First-principles data

When the aqueous reaction H2O2 + H16O2Si10 (SMILES O[Si]1(O)[SiH]2[SiH2][SiH]3[SiH2][SiH]([SiH2]2)[SiH2][SiH]1[SiH2]3) → H2O + H16O3Si10 (SMILES O[Si]1(O)O[SiH]2[SiH2][SiH]3[SiH2][SiH]([SiH2]2)[SiH2][SiH]1[SiH2]3) (undissociated molecules at 1 mol/L in pure water, no explicit solvent) is calculated with ωB97M-V/C-PCM//B3LYP-D4 (remark: checked against only a few measurements), the Gibbs energy of reaction at 25 °C is -516.9 kJ/mol.